First-principles data

At the HSE03 level, monoclinic Al7Mg2Ca3 (C2/m) shows a calculated bandgap of 0.00 eV.
At the GGA-PBEsol level, tetragonal FeTaTi2 (I4/mmm) (remark: doubtful: it relaxed to a cell whose proportions differ from the given one's by over 8%) shows a N(E) within ~0.4 eV of E_F of 1.090 states/eV per atom, a spin polarization near E_F of 0.66 % and a largest on-site spin moment of 0.199 μB.
At the PET-OMAD-S (machine-learned potential) level, orthorhombic AlZr2Si2 (Immm) shows a Voigt–Reuss–Hill shear modulus of 76.88 GPa, a modulus of elasticity (Hill average) of 191.7 GPa, a ν (Hill average) of 0.247, an aggregate compressional wave velocity V_P of 6.614 km s⁻¹, an aggregate shear-wave velocity V_S of 3.835 km s⁻¹ and a Debye temperature Θ_D from the average sound velocity of 494.0 K.
According to r²SCAN, Ta2NbSi2 (P4/mbm) has a N(E) within ~0.2 eV of E_F of 0.566 states/eV per atom.
According to r²SCAN, a substitutional Mg impurity at the Mn site in cubic FeMnAs (F-43m) (1 in 8) (remark: doubtful) has a ΔE_sub of -0.23 eV.
According to MACE-MPA-0 (machine-learned potential), a neutral Se-on-S antisite (site 1 of 3) in tetragonal Sn2Pb2S3Se (P4mm) (32-atom cell, from the pure elements) has a ΔE_f of -0.12 eV.
At the DD-r2SCANH level, K2SrSnBr6 (R3) shows a calculated widest DOS gap near the Fermi level E_F of 5.641 eV and a calculated E_gap (HOMO-LUMO) of 5.641 eV.
According to HSE, rhombohedral Hg3CdMgS5(11-20) surface (R3m) (8.3 Å film) has a calculated smallest direct gap of 2.110 eV.
At the GGA-PBEsol level, a substitutional vanadium impurity at the Ti site (12-fold site) in rhombohedral WTi (R3) (1 in 16) shows a ΔE_sub of 0.13 eV.
At the HSE level, orthorhombic Ni2Sc2Si(100) surface (Immm) (7.8 Å film) shows a work function φ of 3.87 eV.
According to GGA-PBEsol, a substitutional Br impurity at the O site in reidite (ZrSiO4) (1 in 16) has a ΔE_sub of 7.34 eV.
According to DFT-LDA, orthorhombic SnBaS3(010) surface (Pnma) (3.9 Å film) has an electron affinity of 3.65 eV.
According to PET-OMat-S (machine-learned potential), triclinic Be4Si4SbNAs6 (P1) has an aggregate shear-wave velocity V_S of 3.587 km s⁻¹ and a Debye temperature Θ_D from the average sound velocity of 448.3 K.
According to MS-PBEl, trigonal Ga2ZnPt2 (P-3m1) has a N(E) within ~0.4 eV of E_F of 0.296 states/eV per atom.
According to PET-OMat-S (machine-learned potential), hexagonal Co6Nb4SiGe (P-6m2) has a formation energy per atom of -0.40 eV/atom.
At the r²SCAN level, a (001) film of CrEuO3 (about 8 Å thick) (remark: not the ground state) shows a work function φ of 4.77 eV.